DFT results

At the r²SCAN+rVV10 level, ClCuP₄Se₃ [No. 14] shows a convex hull distance ΔE_hull of 17 meV atom⁻¹, a cohesive energy per atom of 3.32 eV per atom and a ρ of 3.53 g/cm^3.